According to r²SCAN, a neutral Pd-on-Ir antisite (PdIr) in Ni$_2$PdIrSi$_2$ [P4mm] (24-atom cell) has a density of states within about 0.4 eV of the Fermi energy of 0.301 states/eV per atom.